Calculated properties

Task: estimate the r2SCAN+rVV10//rev-vdW-DF2 result for the formation of cyclo[C(C)CHCHCHCH]* and CH* from cyclo[C(CCH)CHCHCHCH]* on the Mo(110) facet (remark: not checked against measurements).
Answer: surface reaction energy ΔE, each adsorbate in its own cell -0.12 eV

Task: estimate the rev-vdW-DF2 result for the elementary step SiBrI2* + * → SiI2* + Br* on NbSi2(10-12) with Si termination (remark: not checked against measurements; the surface itself rearranges).
Answer: surface reaction energy ΔE, each adsorbate in its own cell -0.50 eV

Q: What does r2SCAN+rVV10//rev-vdW-DF2 give for the splitting of surface-bound C2H2 into 2 surface-bound CH fragments on rhodium(111) with a pre-existing carbon coverage of 4.0 atoms per nm² (1.01 nm² cell) (remark: not checked against measurements; the slab's lower magnetic state isn't used)?
A: The surface reaction energy ΔE, each adsorbate in its own cell is -0.24 eV.

Task: estimate the harmonic transition-state theory on optB88-vdW//rev-vdW-DF2 result for the reaction Ta(HBr)N* → TaN* + HBr* on N-terminated ε-TaN(10-11) (remark: the same calculation in rev-vdW-DF2 missed its lab check on barriers; further bonds break past the saddle).
Answer: log10 of the forward rate coefficient in s⁻¹ at 200 °C 3.3, log10 of the forward rate coefficient in s⁻¹ at 300 °C 4.9, log10 of the forward rate coefficient in s⁻¹ at 400 °C 6.0 and log10 of the reverse rate coefficient in s⁻¹ per surface site at 300 °C, for unit coverages of the reacting species 2.9

Q: What does binary-encounter-Bethe (BEB) theory on Hartree-Fock orbitals with an ωB97M-V threshold give for gaseous IrO2Cl (name: chlorodioxoiridium) (remark: not checked against measurements; its ionization threshold is unsure; Hartree-Fock's electronic state may differ from DFT's)?
A: The maximum total electron ionization cross section σ_max is 9.40 Å² and the E(σ_max) for electron-impact ionization is 90 eV.

Q: What does HSE06 give for a Ge substitutional on Si neighboring a C substitutional on O in alpha-quartz silicon(IV) oxide (charge -1, spin 1/2, about C1 symmetry, nucleus: O with 2 Si at 1.61 to 1.62 Å, 3.53 Å from the atom with the most spin)?
A: The ¹⁷O HFC principal value Aii (lowest in magnitude) is -2.45 MHz, the ¹⁷O principal hyperfine coupling constant (middle by magnitude) is -2.49 MHz, the ¹⁷O HFC principal value Aii (greatest in magnitude) is -4.59 MHz and the core-polarization contribution to the ¹⁷O isotropic hyperfine coupling constant is 0.35 MHz.

Q: What does ωB97M-V/SMD//B3LYP-D4 give for the second intermediate in the aqueous cleavage of the Si-Ge bond of Si(OSiH3)(GeH3)2-GeH3 (a cluster model of SiGe under its native oxide) by F⁻ (3 further explicit waters, etchant at 1 mol/L, associative path; at this point: with the bond broken and a new group on the center)?
A: The IAO partial charge of the central Si is 1.17 e, the IAO charge on the leaving Ge is -0.37 e and the Wiberg bond index (WBI) for the new Si-F bond is 0.59.

Task: estimate the ωB97M-V//ωB97X-D3(BJ) result for bond scission in a free Te(SiH3)2 molecule to form Te(SiH3) and SiH3 (remark: not checked against measurements).
Answer: dissociation energy at 0 K 2.68 eV

Q: What does r2SCAN-D4//PBE0-D3(BJ) give for the gas-phase reaction CH3CHCCCH2 → CH2CCCH + CH3 (remark: not checked against measurements)?
A: The ΔH_rxn at 298 K is 321.4 kJ mol⁻¹.

Q: What does scalar-relativistic r2SCAN give for an isolated neutral F–Se atom pair (lowest electronic state found, the interaction energy over the bare nuclei's repulsion) (remark: not checked against measurements)?
A: The screening function at r = 0.15 Å is 0.347, the screening function at r = 0.2 Å is 0.267, the screening function at r = 0.25 Å is 0.214, the screening function at r = 0.3 Å is 0.170, the screening function at r = 0.35 Å is 0.134 and the screening function at r = 0.4 Å is 0.107.

Q: What does r2SCAN+rVV10 give for the etch step (*N)SiF3 + HCOOH(g) → *NH + SiF3(OCHO)(g) (HCOOH breaking the last Si-N back bond; once the site has reacted with 2 HF) on β-phase Si3N4(0001) with mixed surface termination, 6.0 NH2 plus 6.0 NH per nm² (1.50 nm² cell)?
A: The r(N–H) for the newly formed bond, product is 1.01 Å.

Task: estimate the ωB97M-V/SMD//B3LYP-D4 result for the aqueous cleavage of the Hf-O bond of Hf(OH)3-OHf(OH)3 (a cluster model of HfO2) by HF2⁻ with NH4⁺ (3 further explicit waters, etchant at 1 mol/L, its parts already together, a path on which the metal first binds the new group) (remark: this method missed its lab check; includes the metal's uptake of water; the metal may hold too few waters; forms with a further bridge, which can be much lower, were left out).
Answer: relative electronic energy of the pre-reactive complex (separated reactants set to zero) -170.9 kJ mol⁻¹, Eel(TS1, Hf-F formation) − Eel(separated reactants) -161.1 kJ mol⁻¹, electronic energy, with respect to the isolated reactants, of the intermediate with the bond unbroken and a new group other than H2O bound to the metal centre -242.6 kJ mol⁻¹, second-step (Hf–O bond scission) transition-state electronic energy relative to the reactants at infinite separation -177.1 kJ mol⁻¹ and electronic energy of the post-reaction complex with respect to the separated reactants -208.2 kJ mol⁻¹

Task: estimate the ωB97M-V//ωB97X-D3(BJ) result for gaseous Cd(OH)2 (name: dihydroxocadmium).
Answer: proportion of O 2p character in the vertically ionised molecular orbital 96 % and rms radius of the orbital vacated by ionization without geometry relaxation 1.1 Å

Task: estimate the r²SCAN result for a Ga atom (bonded to 4 O at 1.84 to 1.90 Å) in a-InGaZnO4 (defect-free, quenched sample 4) (remark: such values missed their lab check; a learned potential made the glass).
Answer: nuclear quadrupole coupling constant C_Q of ⁷¹Ga -19.3 MHz and asymmetry parameter η of the electric field gradient tensor 0.59

Q: What does r2SCAN + harmonic transition-state theory give for defect-free O site near the all-amorphous interface of Al2O3 on InGaZn4O7 (3.0 Å into the amorphous Al2O3 from interface 1, total charge +1, reaction: O-H → H on another O, sought towards the channel's middle) (remark: one path at one site in one model; only H's modes are counted, with one too many at the saddle; no tunnelling; not checked against measurements)?
A: The forward H/D kinetic isotope effect at 125 °C is 1.0, the forward H/D kinetic isotope effect at 400 °C is 1.0, the reverse H/D kinetic isotope effect at 125 °C is 1.0 and the reverse H/D kinetic isotope effect at 400 °C is 1.0.

Task: estimate the r²SCAN result for a Si-on-Mo antisite in pentamolybdenum trisilicide [I4/mcm, tetragonal] (the 16k Mo site).
Answer: ΔV_rel, 192-site supercell 0.0 Å^3, minimum interatomic distance between the defect atom and Si 2.41 Å, distance of the Si defect atom from the centre of its site 0.41 Å and Bader charge on the Si point-defect atom -0.10 e

Task: estimate the HISS result for a substitutional nitrogen impurity (N_O) in an amorphous oxide of In and Zn in the atomic ratio 5:1 (at an O site originally bonded to Zn at 1.87 Å, Zn at 1.91 Å, In at 2.03 Å) (remark: a learned potential made the glass; not checked against measurements, and a related check on crystals missed; a single hole may be bound too weakly; one site in one model).
Answer: (+1/0) donor level below the conduction band 0.72 eV, (0/-1) acceptor level below the conduction band 0.24 eV, (+1/0) donor level above the valence band 2.21 eV and (0/-1) acceptor level above the valence band 2.69 eV

Task: estimate the harmonic transition-state theory on RPBE//rev-vdW-DF2 result for the reaction Ti(N(CH3)2)2Cl2* + SiI3* → Ti(N(CH3)2)2Cl* + SiClI3* on Si-terminated C54-TiSi2(111) (remark: a lower path, on which other bonds change too, may exist; further bonds break past the saddle).
Answer: base-10 logarithm of the per-site forward rate constant in s⁻¹ at 200 °C and unit coverages -6.3, base-10 logarithm of the per-site forward rate constant in s⁻¹ at 300 °C and unit coverages -2.9, base-10 logarithm of the per-site forward rate constant in s⁻¹ at 400 °C and unit coverages -0.5 and log10 of the reverse rate coefficient in s⁻¹ per surface site at 300 °C, for unit coverages of the reacting species 5.2

Q: What does ωB97X-D3(BJ) give for gaseous TiH2F⁺ (triplet, rearranged, cation of: fluorodihydridotitanium)?
A: The zero-point vibrational energy is 0.430 eV.

Q: What does RPBE//rev-vdW-DF2 give for c-CH2CH2CH2CH2CHCH/Ru(0001) (remark: the same calculation in rev-vdW-DF2 missed its lab check)?
A: The surface binding energy of the adsorbate, Eb (negative if bound) is 0.09 eV and the E_f (vs. CH4(g), H2(g)) is 6.11 eV.

Q: What does HISS give for N on O's site with added F near the interface of amorphous SiO2 on amorphous InGaZnO4 (model 2) (6.4 Å into the amorphous InGaZnO4 from interface 1) (remark: one site in one model; includes a wider rearrangement of the stack; an unsure charge correction; not checked against measurements)?
A: The DFT reaction energy of passivation against F2 molecules, EF at mid-gap in amorphous InGaZnO4 (negative values exothermic) is -1.58 eV and the passivation reaction energy with HF as source and 1/2 H2 as by-product, EF at mid-gap of amorphous InGaZnO4 (negative if exothermic) is 1.46 eV.

Q: What does r2SCAN+rVV10 give for tetragonal (P42/nmc) HfO2 with Al on 12.5% of the cation sites and Ta on 12.5% of the cation sites (stress-free, one quasi-random Hf24Al4Ta4O64 cell) (remark: this method missed its lab check; the tetragonal cell is distorted, and is tetragonal only on average)?
A: The relative energy with respect to the ferroelectric Pca2_1 phase is 2.3 meV per formula unit.

Q: What does scalar-relativistic MP2 give for an isolated neutral Ti–Pd atom pair (lowest electronic state found, relative to the separate atoms) (remark: not checked against measurements)?
A: The interaction energy at a separation of 0.7 Å is 542.8 eV, the interaction energy at a separation of 0.8 Å is 309.7 eV, the interaction energy at a separation of 0.9 Å is 183.2 eV, the interaction energy at a separation of 1 Å is 111.1 eV, the interaction energy at a separation of 1.1 Å is 67.87 eV and the interaction energy at a separation of 1.2 Å is 40.68 eV.

Task: estimate the r²SCAN result for a Zn atom (bonded to 5 O; to 4 O without the defect; 3.62 Å from the defect) at an O vacancy holding one H (charge +1; as H on metal; the missing O was bonded to 1 In and 2 Ga; nearest metals Ga at 1.8 Å, In at 2.2 Å, Ga at 2.9 Å, Ga at 3.4 Å and Ga at 3.6 Å) in amorphous oxide with a metal composition of In:Ga:Zn = 2:3:1 (remark: not checked against measurements; a learned potential made the glass; includes a lasting rearrangement of the glass; without the cell's charged background, about 0.2 eV higher per unit of positive charge; with the core hole its sign may differ).
Answer: initial-state Zn 1s core-level shift (CLS) from the mean Zn binding energy in the defect-free film 0.18 eV and initial-state contribution to the Zn 1s binding energy shift, referenced to the same atom with no defect present -0.10 eV

Task: estimate the harmonic transition-state theory on optB88-vdW//rev-vdW-DF2 result for the reaction Al(CH3CH(CH2)CH3)2(CH3O)* → Al(CH3CH(CH2)CH3)(CH3O)* + CH3CH(CH2)CH3* on Al-terminated Al3Ta(110) (remark: the same calculation in rev-vdW-DF2 missed its lab check on barriers; a bond is so stretched that an adsorbate may be little more than its pieces; the path may not begin at the reactant's pose).
Answer: log10 of the forward rate coefficient in s⁻¹ at 200 °C 10.1, log10 of the forward rate coefficient in s⁻¹ at 300 °C 10.4 and log10 of the forward rate coefficient in s⁻¹ at 400 °C 10.6

Q: What does r2SCAN-D4//ωB97X-D3(BJ) give for the dissociative attachment process e + IrClBr2 → Cl + IrBr2⁻ in the gas phase (remark: not checked against measurements)?
A: The minimum energy thermochemically required for the reaction at 0 K is -0.16 eV.

Task: estimate the r²SCAN result for an O atom (bonded to 2 In and 1 Zn; 3.72 Å from the defect) at an O vacancy holding two H (charge +2; as one H on metal and a hydroxyl; the missing O was bonded to 3 In and 1 Zn; nearest metals Zn at 1.9 Å, In at 2.1 Å, In at 2.2 Å, In at 2.4 Å and In at 3.6 Å) in amorphous oxide with a metal composition of In:Ga:Zn = 4:1:1 (remark: not checked against measurements; a learned potential made the glass; without the cell's charged background, about 0.2 eV higher per unit of positive charge; with the core hole its sign may differ).
Answer: initial-state O 1s core-level shift (CLS) from the mean O binding energy in the defect-free film -0.03 eV and initial-state contribution to the O 1s binding energy shift, referenced to the same atom with no defect present 0.09 eV

Q: What does B2GP-PLYP-D3(BJ)//ωB97X-D3(BJ) give for bond scission in a free P(SiH3)3 molecule to form P(SiH3)2 and SiH3 (remark: not checked against measurements)?
A: The dissociation energy at 0 K is 3.13 eV.

Q: What does PBE0-D3(BJ)//ωB97X-D3(BJ) give for the gas-phase dissociative ionization e⁻ + B(SiH3)2 → B(SiH3) + SiH3⁺ + 2 e⁻ (remark: not checked against measurements; a structure keeps a stray imaginary mode)?
A: The minimum energy thermochemically required for the reaction at 0 K is 11.75 eV.

Q: What does PBE0-D3(BJ)//ωB97X-D3(BJ) give for the gas-phase dissociative ionization e⁻ + ZnMe(StBu) → ZnMe + StBu⁺ (rearranged) + 2 e⁻ (remark: not checked against measurements)?
A: The minimum energy thermochemically required for the reaction at 0 K is 9.70 eV.

Q: What does binary-encounter-Bethe (BEB) theory on Hartree-Fock orbitals with an ωB97M-V threshold give for gaseous C2F5Cl (name: chloropentafluoroethane) (remark: not checked against measurements)?
A: The total electron impact ionisation cross-section at 15 eV is 0.333 Å², the total electron impact ionisation cross-section at 20 eV is 1.29 Å², the total electron impact ionisation cross-section at 30 eV is 4.13 Å², the total electron impact ionisation cross-section at 50 eV is 7.63 Å², the total electron impact ionisation cross-section at 70 eV is 9.14 Å² and the total electron impact ionisation cross-section at 100 eV is 9.83 Å².

Q: What does HISS give for a Te substitutional on O in baddeleyite (zirconium(IV) oxide) (on the O site with 4 Zr neighbours at a mean 2.21 Å, net spin 1 μB at charge +5 and 0 μB at charge +4, in a metastable form at charge +4) (remark: it has rearranged away from the named sites; one charge is never the lowest (negative U); an unsure charge correction; this method missed its lab check)?
A: The (+5/+4) transition level above the valence band is 1.75 eV and the (+5/+4) transition level below the conduction band is 4.38 eV.